DFT results

formula & space group & theory & DOS within ~0.2 eV of EF [states/eV per atom] \\
\hline
PtTaSe₂Te₂ & P3m1, #156 & LDA (VWN) & 0.490 \\
Ni₃IrSi₄ & Pm, #6 & GGA-PBE & 0.276 \\